Computed values

| Crystal | Space group | Theory | Shear modulus [GPa] | Young's modulus [GPa] |
|---|---|---|---|---|
| NaCHN₄·H₂O | Pmma | r²SCAN+rVV10 | 12 | 32 |
| Tb₄HgS₂ | R-3m | r²SCAN | 31 | 82 |
| SrY | P-3m1 | r²SCAN | 13 | 32 |
| zinc-blende MgTe | - | r²SCAN+rVV10 | 13 | 35 |